Compound & Space group & Case & Method & Remark & Result \\
\hline
Al$_4$Ni$_2$RhIr(110) slab & P4/mmm & 8.3 Å slab & HSE & doubtful & density of states within about 0.2 eV of the Fermi level 0.286 states/eV per atom \\
Ni$_7$Nb$_6$ & - & (10$\bar{1}$1) thin film, approximately 8 Å thick & r²SCAN & - & density of states within about 0.2 eV of the Fermi level 1.091 states/eV per atom \\
MoTa$_5$(010) slab & Cmmm & 6.9 Å slab & r²SCAN & - & density of states within about 0.2 eV of the Fermi level 1.189 states/eV per atom \\
AlPd$_4$(001) slab & P2$_1$3 & 9.9 Å slab & r²SCAN & - & density of states within about 0.2 eV of the Fermi level 0.466 states/eV per atom \\
IrPt8 & I4/mmm & (110) surface, 11.7 Å film & r²SCAN+SOC & - & density of states within about 0.2 eV of the Fermi level 1.563 states/eV per atom \\
AlPt$_2$ScCa(100) slab & I$\bar{4}$m2 & 10.4 Å slab & HSE & - & density of states within about 0.2 eV of the Fermi level 0.424 states/eV per atom \\
Al$_2$In$_3$Ti$_3$ & - & (10$\bar{1}$0) thin film, thickness: approx. 13 Å, indexing: ordered cell & r²SCAN & - & density of states within about 0.2 eV of the Fermi level 0.639 states/eV per atom \\
Ni5Sn & Cmmm & (100) surface, 5.5 Å film & HSE & - & density of states within about 0.2 eV of the Fermi level 0.187 states/eV per atom; spin polarisation near the Fermi level 33.05 %; largest spin moment on one atom 0.896 μB \\
FeHfGe & I4/mmm & - & PBEsol+SOC & - & density of states within about 0.2 eV of the Fermi level 0.666 states/eV per atom; largest spin moment on one atom 1.561 μB; largest orbital moment on one atom, in size 0.076 μB \\
Sc$_2$SbSe(001) slab & Pnma & 13.4 Å slab & optB88-vdW & - & density of states within about 0.2 eV of the Fermi level 0.884 states/eV per atom \\
Pt6Zn8Al & R-3 & (10-11) surface, 11.7 Å film & DFT-LDA & - & density of states within about 0.2 eV of the Fermi level 0.355 states/eV per atom \\
Mg$_3$Ge$_2$(101) slab & P4$_3$2$_1$2 & 9.9 Å slab & r²SCAN & - & density of states within about 0.2 eV of the Fermi level 0.215 states/eV per atom \\
PtLaAs(11$\bar{2}$0) slab & P$\bar{6}$m2 & 4.3 Å slab & r²SCAN & - & density of states within about 0.2 eV of the Fermi level 0.465 states/eV per atom \\
CaIrNiP2 & I-4m2 & - & TM & - & density of states within about 0.2 eV of the Fermi level 0.625 states/eV per atom \\
PtSc$_6$Te$_2$(10$\bar{1}$0) slab & P$\bar{6}$2m & 13.4 Å slab & GGA-PBEsol & - & density of states within about 0.2 eV of the Fermi level 1.147 states/eV per atom \\
IrYCa & - & (110) thin film, approximately 7 Å thick, with Mg on the outermost Ca sites & vdW-DF2 & - & density of states within about 0.2 eV of the Fermi level 0.494 states/eV per atom \\
bcc V & - & - & r²SCAN-L & - & density of states within about 0.2 eV of the Fermi level 1.793 states/eV per atom; mean Fermi velocity 3.888 10⁵ m/s \\
Ir3Rh & Pm-3m & (111) surface, 17.6 Å film & DFT-LDA & doubtful & density of states within about 0.2 eV of the Fermi level 1.091 states/eV per atom \\
MgRuCoGe & F-43m & (110) surface, 10.4 Å film & HSE & - & density of states within about 0.2 eV of the Fermi level 0.394 states/eV per atom \\
AgNbZr$_2$ & - & (110) thin film, approximately 7 Å thick, with Au on the outermost Ag sites & WC & - & density of states within about 0.2 eV of the Fermi level 1.435 states/eV per atom \\
CoRu$_4$(0001) slab & R$\bar{3}$m & 10.6 Å slab & GGA-PBEsol & - & density of states within about 0.2 eV of the Fermi level 1.426 states/eV per atom; spin polarisation near the Fermi level 1.06 % \\
ZrSi2 & Cmcm & (100) surface, 9.2 Å film & HSE12s & - & density of states within about 0.2 eV of the Fermi level 0.451 states/eV per atom \\
Ti8Al & I4/mmm & (001) surface, 3.9 Å film & r²SCAN & - & density of states within about 0.2 eV of the Fermi level 1.105 states/eV per atom \\
Au$_3$Pt & P$\bar{6}$m2 & - & HSE & - & density of states within about 0.2 eV of the Fermi level 0.306 states/eV per atom; mean Fermi velocity 11.36 10⁵ m/s \\